crystal & symmetry & experimental value & functional & result \\
\hline
Ti2Y2LiO5S2 & Immm & - & r²SCAN & D_calc 4.21 g/cm3; E_hull (compound itself excluded from the hull) 46 meV atom⁻¹; E_coh per atom 6.29 eV/atom; D(EF) 0.15 per eV per atom \\
zinc-blende ZnSe & F-43m & band gap 2.6 eV (0 K) & HSE06 & theoretical smallest direct band-gap energy Eg,dir 2.42 eV \\
Ca2NCl & R-3m & - & an optimally tuned hybrid (PBE-based) & excess of the minimum direct energy gap over Eg as predicted by the optimally tuned hybrid 0.00 eV; tuned short-range Fock exchange fraction α 18.1 %; spread Ω of the Wannier function used in the optimal tuning 2.15 Å² \\
Ag4CuMg4Dy & P4mm & - & PBEsol, at 300 K with vibrations & PBEsol volume at room temperature including vibrational effects 18.56 Å^3/atom \\
Hg3Sb2Se6 & I-43m & - & r²SCAN+rVV10 & V/N 31.9 Å^3/atom \\
Pd7Te4 & P-43m & - & r²SCAN & smallest principal value of ħω_p 4.87 eV \\
Au4BaAs12 & Im-3 & - & a learned potential, quasi-harmonic to first order, on a structure that the potential relaxed and DFT didn't & MLIP-predicted c-axis CTE at room temperature 8.5 ppm/K \\
SnF3 & R-3 & - & r²SCAN, of the electrons alone, at long wavelengths & refractive index n 1.620; birefringence δ 0.045 \\
PtNa2Se2 & Cmc2_1 & - & r²SCAN+rVV10 & minimum optical vibrational frequency 24 1/cm; top of the phonon spectrum at Γ with the LO–TO correction applied 241 1/cm; total width of the hyperbolic bands 83 1/cm \\
Sn2Ca2S3I2 & P-3m1 & - & r²SCAN, averaged at 300 K & avg. mh* 0.55 m₀ \\
TlEr3B & Pm-3m & - & PBEsol, harmonic & lowest Γ-point optical phonon frequency (PBEsol, negative if imaginary) 45 1/cm; highest Γ-point phonon frequency without LO-TO splitting (PBEsol) 398 1/cm; PBEsol frequency of the softest cell-doubling mode (negative values denote imaginary modes) -15 1/cm; most negative phonon frequency (PBEsol, 0 if no imaginary modes) -15 1/cm; maximum phonon frequency (PBEsol) 501 1/cm; octahedral tilt mode frequency (PBEsol, negative if imaginary) -15 1/cm \\
TlCa2 & P6_3/mmc & - & r²SCAN & formation enthalpy -0.40 eV/atom \\